First-principles data

We ran r2SCAN on HSE06 geometries on As on Si's site next to interstitial H in alpha-quartz SiO2 in P3221 (charge -1, spin 1/2, about C1 symmetry, nucleus: O with 1 Si at 1.58 Å and 1 As at 1.92 Å, 1.92 Å from the atom with the most spin) (remark: this charge is never the stable one; the sign means little, as η is near 1) and found that its quadrupole coupling eQVzz/h of ¹⁷O is -3.39 MHz. When P on O's site in monoclinic HfO2 in P21/c (charge +2, spin 1/2, on the O site with 3 Hf at a mean 2.08 Å, about C1 symmetry, nucleus: O with 1 P at 1.69 Å and 3 Hf at 2.20 to 2.26 Å, 1.69 Å from the atom with the most spin) is calculated with r2SCAN on HSE06 geometries (remark: this charge is never the stable one), the quadrupole coupling eQVzz/h of ¹⁷O is -4.86 MHz and the net spin on the atom (in its Voronoi cell) is 0.067 electrons.